PbBr2 in Pnma by GLLB-SC -> calculated band gap 4.47 eV